First-principles data

r2SCAN+U+rVV10 run on TiPb₃O₄ (Pm) finished: calculated density = 8.95 g/cm3, decomposition energy (negative if stable) = 60 meV/atom, Fermi-level density of states = 0.07 per eV per atom